elementary step MoOBr4* → MoBr4* + O* on Si-terminated MoSi2(10-11) (hexagonal phase) by harmonic transition-state theory on rev-vdW-DF2 (remark: this method missed its lab check on barriers; the surface itself rearranges; only an estimate, as no saddle converged; further bonds break past the saddle) → 200 °C forward rate constant, log10(k/s⁻¹) 8.8, 300 °C forward rate constant, log10(k/s⁻¹) 9.6, 400 °C forward rate constant, log10(k/s⁻¹) 10.1, log10 of the reverse rate coefficient in s⁻¹ per surface site at 300 °C, for unit coverages of the reacting species 3.9
graphite(0001) slab, one impact of a neutral 36 eV Ar atom, incident along the normal, on a line that passes 0.08 Å from C at the top and 1.36 Å from C at the top, slab at 0 K, depths below the host's highest atom, negative above it by r2SCAN molecular dynamics (remark: one trajectory, not a mean) → slab kinetic energy at 1 fs 0.00 eV, slab kinetic energy at 5.9 fs 0.00 eV, slab kinetic energy at 10.9 fs 0.05 eV, slab kinetic energy at 16.2 fs 1.11 eV, slab kinetic energy at 21.7 fs 7.54 eV, slab kinetic energy at 24.6 fs 12.64 eV
one F atom replacing one O atom in amorphous In-Ga-Zn oxide (In:Ga:Zn atomic ratio 1:1:4), mean over sites by HSE06 (relaxed in HSE06) (remark: a learned potential made the glass; not checked against measurements; the sites that gave a value needn't be typical) → reaction energy for filling the oxygen vacancy with ½F2 (charge state 0 → +1, Fermi level at the CBM, negative if favorable) -4.24 eV, reaction energy for filling the oxygen vacancy with ½F2 (charge state +2 → +1, Fermi level at the CBM, negative if favorable) -4.74 eV
amorphous SiO2 surface bearing 4.1 OH groups per nm², reaction CH3O3S* + H2O → MeSO3H + OH* at a full inhibitor layer of methanesulfonic acid (bound by MeSO3H + OH* → CH3SO3* + H2O; 3.4 per nm²), 1.45 nm² cell, gas at 10 Pa by transition-state theory on rev-vdW-DF2//r2SCAN+rVV10 (remark: r2SCAN+rVV10 missed its lab check on layers' densities and losses; one patch of a glass that a learned potential made; the loss may only thin the layer; the slab has a lower form) → log10 of the net turnover frequency in s⁻¹ at 150 °C, neglecting competing reactions -5.4, log10 of the net turnover frequency in s⁻¹ at 250 °C, neglecting competing reactions -4.4, log10 of the net turnover frequency in s⁻¹ at 350 °C, neglecting competing reactions -3.7, log10 of the net turnover frequency in s⁻¹ at 450 °C, neglecting competing reactions -3.2
dissociation of SiH3OCH(CH2N(CH3)2)(CH3)* into dmap* and SiH3* on Ni/Si-terminated NiSi(111), dmap: 1-dimethylamino-2-propoxide by harmonic transition-state theory on optB88-vdW//rev-vdW-DF2 (remark: the same calculation in rev-vdW-DF2 missed its lab check on barriers; the path may rise further; it probably has a faster way to split; only an estimate, as no saddle converged) → 200 °C forward rate constant, log10(k/s⁻¹) 5.0, 300 °C forward rate constant, log10(k/s⁻¹) 6.1, 400 °C forward rate constant, log10(k/s⁻¹) 6.8, log10 of the reverse rate coefficient in s⁻¹ per surface site at 300 °C, for unit coverages of the reacting species -4.1, log10 of the reactive uptake coefficient per gas-surface collision at T = 300 °C -1.8
low-density amorphous InGaZnO4 (4.75 g/cm³), Zn atom (bonded to 3 O; 3.06 Å from the defect) at an O vacancy holding one H (charge -1; as H on metal; the missing O was bonded to 1 In and 2 Ga; nearest metals Ga at 1.6 Å, Ga at 1.8 Å, In at 2.3 Å, Zn at 3.2 Å and Zn at 3.2 Å) by DFT (r2SCAN) (remark: not checked against measurements; a learned potential made the glass; metals trap two of the electrons, and in HSE06 such forms are almost never as stable as charge +1; without the cell's charged background, about 0.2 eV higher per unit of positive charge; with the core hole its sign may differ) → initial-state Zn 1s core-level shift (CLS) from the mean Zn binding energy in the defect-free film 0.27 eV, defect-induced initial-state shift in the Zn 1s binding energy of the same atom -0.47 eV
Cu2O in Pn-3m, substitutional As impurity at the O site (As_{O}) by G0W0@r2SCAN + r2SCAN relaxation energies (remark: spin-orbit coupling matters here, and is left out; the carriers probably lie mostly on the host's atoms; not converged with the cell's size; not checked against measurements) → (0/-) charge transition level above the VBM 0.89 eV
CO2 adsorbed on the (111) facet of NiSi2 with Si as the terminating layer by rev-vdW-DF2 → shortest O–Si bond length between adsorbate and surface 1.75 angstrom, shortest C–Ni bond length between adsorbate and surface 1.99 angstrom, shortest C–Si bond length between adsorbate and surface 2.00 angstrom, intramolecular O–C bond length of the adsorbed species 1.39 angstrom
H-capped Si(110) with H bonded 1:1 to the top-layer Si atoms, C atom (in C5H9O2; bonded to 3 H and C; one of 2 alike) of reacted acetylacetone (enol) (turned into C5H9O2 (with H from the slab, on Si)), coverage 0.80 per nm² by PBEsol ΔSCF on r2SCAN+rVV10 geometries (remark: not checked against measurements; other products may be lower) → C 1s binding energy shift relative to C bonded to 3 H and C in gas-phase Hacac (1.50 Å from its heavy neighbor) -1.40 eV
gas-phase dissociation MgH(NMe2)⁻ → MgH + NMe2⁻ by ωB97M-V//ωB97X-D3(BJ) (remark: not checked against measurements) → dissociation energy D_0 2.64 eV
Si3N4 in P63/m, β-Si3N4-type structure, in biaxial tension in (11-20), equal strains in the plane, free along its normal by DFT (r2SCAN) (remark: past the peak, where the crystal may have given way; past the first instability in r2SCAN) → ΔV/V0 at 21% biaxial strain 21.4 %
reaction NbI5(g) + 13/4 Si3H8(g) → NbSi2(s) + 5/2 SiH2I2(g) + 21/4 SiH4(g), per NbI5 consumed by rev-vdW-DF2 (remark: this method missed its lab check, putting depositions too far uphill) → reaction energy without zero-point or thermal corrections -2.60 eV, reaction free energy ΔG(T = 200 °C, pi = 1 bar for each gas) -4.30 eV, reaction free energy ΔG(T = 300 °C, pi = 1 bar for each gas) -4.62 eV, reaction free energy ΔG(T = 400 °C, pi = 1 bar for each gas) -4.92 eV
α-Al2O3 in R-3c, defect pair of the H interstitial and a substitutional Cl impurity at the O site (H_{i}–Cl_{O}), charge 0, C1 symmetry by PBEsol at r2SCAN's lattice → minimum H-Al bond distance at the defect in the 80-site cell with one k-point 1.573 angstrom
an isolated pair of neutral Ar and Fe atoms, lowest electronic state found, relative to the separate atoms by scalar-relativistic r2SCAN (remark: not checked against measurements) → interaction energy at a separation of 1.8 Å 2.627 eV, interaction energy at a separation of 2 Å 1.162 eV, interaction energy at a separation of 2.2 Å 0.549 eV, interaction energy at a separation of 2.4 Å 0.282 eV, interaction energy at a separation of 2.6 Å 0.155 eV, interaction energy at a separation of 2.8 Å 0.087 eV
gas-phase ion-pair formation e⁻ + ZnMe(NHtBu) → ZnMe⁻ + NHtBu⁺ (rearranged) + e⁻ by ωB97M-V//ωB97X-D3(BJ) (remark: not checked against measurements) → Eth (thermochemical, 0 K) 7.48 eV
Bi-doped anatase TiO2 with 1 Bi on the Ti sublattice and 1 H at interstitial sites per 8 f.u., lowest arrangement found, stress-free, space group P1, the ideal anatase cell's axes a ≤ b by DFT (LDA) (remark: not checked against measurements; includes local shifts around the defects) → avg. Ti polar shift ∥ a 0.037 angstrom, average b-axis polar displacement of titanium atoms 0.027 angstrom, average polar displacement of Ti along c 0.057 angstrom
reaction of Ge(OH)3–OGeH3 (model compound for GeO2) with HF and the H3O⁺ ion that cleaves the Ge–O linkage in water, 3 further explicit waters, etchant at 1 mol/L, its parts already together, associative path by ωB97M-V/SMD//B3LYP-D4 (remark: this method missed its lab check) → Gibbs free energy of activation ΔG‡ at 25 °C for the greatest climb from the reactants or any previously reached minimum 37.6 kJ mol⁻¹, lg(k/s⁻¹) per bond from Eyring theory at 25 °C and c(preassociated etchant) = 1 mol/L 6.2
a-InGaZnO (In:Ga:Zn = 4:2:3), O atom (bonded to 2 In and 2 Zn at 1.90 to 2.35 Å), defect-free, quenched sample 5 by DFT (r2SCAN) (remark: such values missed their lab check; a learned potential made the glass) → nuclear quadrupole coupling constant C_Q of ¹⁷O 1.11 MHz, EFG asymmetry parameter η 0.58
a-InGaZnO (In:Ga:Zn = 2:1:1), O atom (bonded to 3 In; 3.94 Å from the defect) at interstitial H (charge -1; as H on metal; nearest metals In at 1.7 Å, Zn at 2.3 Å, Ga at 3.0 Å, In at 3.4 Å and In at 3.4 Å) by HSE06 on r2SCAN geometries (remark: such values missed their lab check; a learned potential made the glass; usually not the lowest form at this charge) → nuclear quadrupole coupling constant C_Q of ¹⁷O 4.63 MHz
sulfur–manganese neutral-atom pair in isolation, lowest electronic state found by scalar-relativistic r2SCAN → energy of the highest occupied orbital at an internuclear distance of 1.8 Å -5.31 eV
the second intermediate in the aqueous cleavage of the Si-O bond of SiF3-OSi(OH)F2 (a cluster model of SiO2) by HF2⁻, 3 further explicit waters, etchant at 1 mol/L, associative path; at this point: adduct by B3LYP-D4/C-PCM → distance between the central Si and the leaving O 1.756 angstrom
a free-standing (101) film of 8 cation layers cut from polar orthorhombic (Pca21) ZrO2, polar axis c, 1×2 cell, with 1 × (F⁻ added on the positive face and O replaced by F on the negative face) per 74 Å² cell by r2SCAN+rVV10 (remark: not checked against measurements) → average nearest-neighbour bond length in cation plane 7 starting from the polarisation's positive face 2.134 angstrom, average nearest-neighbour bond length in cation plane 8 starting from the polarisation's positive face 2.078 angstrom
bare (101) surface of anatase TiO2, ordered monolayer of the amine C4H11N (R-NH2 → RNH2*, R = butyl), 5.17 molecules per nm², 2 per cell by r2SCAN+rVV10 on rev-vdW-DF2 geometries (remark: this kind of calculation missed its lab check; such changes were mostly too negative) → work function shift relative to the uncoated surface, from the vacuum potential step in the absence of band bending -2.94 eV
reaction Pt(acac)2(g) + 1/2 Si2H6(g) → PtSi(s) + 2 CH3C(O)CHCCH2(g) + 1/2 H2(g) + 2 H2O(g), acac: acetylacetonate by rev-vdW-DF2 (remark: this method missed its lab check, putting depositions too far uphill) → reaction energy without zero-point or thermal corrections 0.73 eV, reaction free energy ΔG(T = 200 °C, pi = 1 bar for each gas) -1.87 eV, reaction free energy ΔG(T = 300 °C, pi = 1 bar for each gas) -2.38 eV, reaction free energy ΔG(T = 400 °C, pi = 1 bar for each gas) -2.89 eV